First-principles data

[harmonic transition-state theory on r²SCAN+rVV10//rev-vdW-DF2] reaction Ru(EtCp)(dmpd)* → Ru(CH3C(CH)CHC(CH2)CH3)(EtCp)* + H* on Ru(0001) precovered with 0.6 dmpd per nm², 1.59 nm² cell, dmpd: 2,4-dimethylpentadienyl (remark: the same calculation in rev-vdW-DF2 missed its lab check on clean surfaces' barriers; may be too fast, as any rise to the separated fragments isn't counted): log10 of the forward rate coefficient in s⁻¹ at 200 °C = 9.3, log10 of the forward rate coefficient in s⁻¹ at 300 °C = 9.6, log10 of the forward rate coefficient in s⁻¹ at 400 °C = 9.8